Q: What does r²SCAN+rVV10 give for the etch step (*Si)(*SiH)2Si(NH2) + H2O(g) → (*Si)(*SiH)Si(NH2)(OH) + *SiH2 (H2O breaking the Si-Si chain bond) on Si(110), with one H on each top Si atom (1.25 nm² cell)?
A: The length of the new Si-O bond in the product is 1.68 Å and the length of the new Si-H bond in the product is 1.50 Å.